Mo₂VTi₂, (0001)-oriented film, thickness: approx. 14 Å, indexing: ordered cell, substitution: Hf for outermost Ti; HSE06; average DOS within approximately ±0.2 eV of the Fermi level 0.775 states/eV per atom
Cd₂RaP₂ (P3̄m1, no. 164); r2SCAN; mean atomic volume 27 A^3/atom
InGa2AlAs4 (Pmm2); TPSSh; theoretical widest band gap in the vicinity of the Fermi level 1.079 eV; theoretical E_LUMO − E_HOMO 1.079 eV
Cu₂HPS₄ (P1, no. 1); r²SCAN+D3(BJ) (remark: doubtful: it includes the strain energy of another functional's geometry); formation energy per atom -0.3 eV per atom
RbMoPO5Cl (P4/nmm), (100) surface, 12.9 Å film; r2SCAN; mean distance to the closest neighbouring atom 1.822 Å; slab thickness between the outermost nuclei 12.02 Å; shortest interatomic distance 1.476 Å
Cu₄BaP₂ (R3̄m, no. 166); r²SCAN+SOC; mean atomic volume 17 A^3/atom
CaPS3 (R-3), neutral Ca interstitial, 40-atom cell; HSE06+D3(BJ) (remark: doubtful: the moment doesn't fit the electron count, so bands are partly filled on this k-mesh); theoretical widest band gap in the vicinity of the Fermi level 3.275 eV; theoretical E_LUMO − E_HOMO 0.000 eV; total spin moment per cell 1 Bohr magnetons; max. atomic spin moment ms 0.024 Bohr magnetons
SnCo₂Ti (P4/mmm, no. 123), (110) face, 4.3 Å slab; PBEsol; mean distance to the closest neighbouring atom 2.392 Å; slab thickness between the outermost nuclei 2.881 Å; shortest interatomic distance 2.307 Å
PtRuCo₅Nb₅ (Imm2, no. 44); r2SCAN (remark: doubtful: the cell and its end members may not have kept one structure); formation energy referenced to the Immm phases of Nb₅Ru₆Pt and Nb₅Co₆Pt -92.64 meV per atom
Ga2AlSb3 (P63mc), (10-10) surface, 3.7 Å film; HSE06; ionisation energy 5.4 eV
CoIr₃, (100)-oriented film, approx. thickness 8 Å, Ni instead of the outermost Co; PBEsol+DMFT; max. long-lived d moment (PM state) 0.564 Bohr magnetons; largest instantaneous d-shell moment m_inst 1.577 Bohr magnetons; quasiparticle mass enhancement 1/Z 1.286
davemaoite (CaSiO₃) (Pm3̄m, no. 221); AFQMC; bulk modulus B0 242 GPa [experiment: bulk modulus 246 GPa (perovskite, from high-pressure compression data, K0' = 4, not quenchable)]
SnZrSe₄ (P2₁/m, no. 11), nanosheet, 2 ML; HSE12s; theoretical band gap 1.3 eV
Al₆Ge₅ (R3̄c, no. 167), chromium substitutional on aluminum, 1/24 substitution; r²SCAN+rVV10 (remark: doubtful: the moment doesn't fit the electron count, so bands are partly filled on this k-mesh); total spin moment per cell 3.273 Bohr magnetons; max. atomic spin moment ms 3.498 Bohr magnetons
SnCdCu₂S₂Se₂ (Fmm2, no. 42), lead substitutional on tin, 1/4 substitution; r2SCAN; unit-cell parameter a 8.102 Å; lattice constant b 8.095 Å; unit-cell parameter c 11.24 Å; average bond length at the dopant site (4 nearest neighbors) 2.640 Å; change in average atomic volume 0.985 %
Al₃Ag₂ (R3̄m, no. 166), (0001) face, 10.8 Å slab; r²SCAN+D4; average DOS within approximately ±0.2 eV of the Fermi level 0.372 states/eV per atom
Ag₂AuPt (C2/m, no. 12); EAM (force field); bulk modulus B0 154 GPa
Cr₂VScO₆ (R3, no. 146), nickel substitutional on chromium (site 1 of 2), 1/8 substitution; r²SCAN+rVV10; total spin moment per cell 16 Bohr magnetons; max. atomic spin moment ms 2.528 Bohr magnetons
MnCa₅P₄ (Cm, no. 8), (010) face, 8.1 Å slab; r2SCAN (remark: not the ground state); net magnetic moment μ 0.4 μB/atom
Au₂PdMg₄, (0001)-oriented film, thickness: approx. 15 Å, indexing: ordered cell, substitution: Cd for outermost Mg; rMS-RPBEl; electron work function 3.8 eV
CuNi₂Co₄ (P3m1, no. 156), silver substitutional on nickel (site 3 of 4), 8.33% Ag doping; PBEsol; average DOS within approximately ±0.4 eV of the Fermi level 1.003 states/eV per atom; spin polarization around the Fermi energy -57.24 %; total spin moment per cell 44.84 Bohr magnetons; max. atomic spin moment ms 1.709 Bohr magnetons
Rb₂Te₅ (C2/m, no. 12), (001) face, 10.2 Å slab; HSE12; ionisation energy 3.8 eV
IrHf₂ (Fd3̄m, no. 227), scandium substitutional on hafnium (6-fold site), 1/16 substitution; r2SCAN; average DOS within approximately ±0.4 eV of the Fermi level 0.814 states/eV per atom
In₃TiZr₃Se₈ (R3̄m, no. 166), neutral zirconium vacancy, 30-atom host supercell; HSE06; average DOS within approximately ±0.4 eV of the Fermi level 0.256 states/eV per atom